With r2SCAN, we obtain for an ordered alloy with manganese at a site fraction x = 1/8 on the aluminum sublattice of AlN in P63mc (wurtzite structure, neutral Al7MnN8 cell of symmetry P3m1, in shear on (10-10) along [-12-10], other stresses relaxed) a cell magnetic moment M_tot (16 atoms, 17.5% shear strain) of 4 μB, a cell magnetic moment M_tot (16 atoms, 21% shear strain) of 4 μB, a cell magnetic moment M_tot (16 atoms, 21.9% shear strain) of 4 μB, a cell magnetic moment M_tot (16 atoms, 22.8% shear strain) of 4 μB and a cell magnetic moment M_tot (16 atoms, 24.5% shear strain) of 4 μB.